First-principles data

compound  functional  remark  harmonic ΔG_ads at 200 °C, 10 Pa [eV]  harmonic ΔG_ads at 300 °C, 10 Pa [eV]  harmonic ΔG_ads at 400 °C, 10 Pa [eV]
C₂H₂ adsorbed on the Mo(111) surface  optB88-vdW//rev-vdW-DF2  the same calculation in rev-vdW-DF2 missed its lab check on binding energies  -2.04  -1.78  -1.52